La4O (space group Pm-3m) (-2.4% biaxial strain in the (110) plane) was studied in LDA, where its density of states within about 0.2 eV of the Fermi level equals 0.932 states/eV per atom, its energy relative to the unstrained cell equals 10.89 meV/atom and its mean in-plane stress, positive in tension equals -2.808 GPa.

Ag2Cu (space group I4/mmm) was studied in HSE, where its volume equals 15.9 Å³ per atom.

Cl6LuNa3 (space group R3) was studied in WC, where its energy of formation equals -2.11 eV per atom.

Pb3ZnS2Se2 (space group R3m) was studied in PET-OMat-S (machine-learned potential) (remark: without LO-TO splitting), where its top optical phonon equals 231 cm⁻¹.

Within HSE, AuLaSb (space group P63mc) is found to have a density of states within about 0.2 eV of the Fermi level of 0.488 states/eV per atom.

CuK4O2RbTe (space group P4/mmm) was studied in GGA-PBEsol, where its lowest optical phonon at the zone centre (negative if imaginary) equals 62.75 cm⁻¹.

Ir3LaPt2 (space group P6/mmm) was studied in PET-OMat-S (machine-learned potential), where its volume equals 18.4 Å³ per atom.

Within optB88-vdW, RuTa3 (space group Cmcm) is found to have a volume of 16.9 Å³ per atom.